Simulation summary

Q: What does r²SCAN shifted to the HSE06 gap give for K$_{2}$RuTe$_{3}$O$_{12}$ in R$\bar{3}$m, #166?
A: The calculated onset above band gap is 0.06 eV, the onset of direct absorption at 10 per μm is 3.01 eV, the direct absorption at 589 nm is 0.00 per μm and the efficiency of an ideal solar cell 0.5 μm thick by direct absorption is 9.4 %.